compound	space group	case	theory	remark	result
W2C	P-31m	interstitial Pt	r2SCAN	-	Bader charge of Pt -0.56 e; magnetic moment of Pt 0 μB; relaxation volume 15.8 Å³; shortest Pt-C distance 2.16 Å; shortest Pt-W distance 2.53 Å
bare Pt(111)	-	surface Pt atom (bonded to 9 Pt, and to C of the adsorbate; 0.2 Å above the adsorbate-free surface's top heavy atom; one of 2 alike) beside the adsorbed product of the step Et* → CH2=CH2* + H* (earlier: Et is adsorbed alone), coverage 0.94 per nm²	r²SCAN on r²SCAN+rVV10 geometries	the program warned about the relaxation's electronic state; the product may have lower forms	Bader charge of Pt (ground state) 0.05 e; Bader charge of Pt (with the core hole, counting its charge) 0.09 e
an extra Pt atom in amorphous ZrB2	-	relaxed from the largest voids, mean over sites	r2SCAN	a learned potential made the glass	Bader charge of Pt (at the easiest hop's saddle) -1.26 e; Bader volume of Pt (at the easiest hop's saddle) 21.3 Å³; magnetic moment of Pt (at the easiest hop's saddle) 0 μB; distance from Pt to its nearest atom (at the easiest hop's saddle) 2.06 Å